compound & case & theory & Ge-Cl distance at the transition state (a bond that the reaction forms) [Å] & Ge-H distance at the transition state (a bond that the reaction forms) [Å] & chlorine–hydrogen separation in the transition state for the bond that breaks [angstrom] & scissile Ge–Ge bond length in the transition-state geometry [angstrom] & lower limit for the imaginary reaction-coordinate frequency of the activated complex [cm⁻¹] \\
\hline
Ge(111), with one H on each top Ge atom & etch step (*Ge)GeH(OH)2 + HCl(g) → *GeH + GeHCl(OH)2(g) (HCl breaking the last Ge-Ge back bond), 1.25 nm² cell & r2SCAN+rVV10 & 2.79 & 1.81 & 1.86 & 2.80 & 582 \\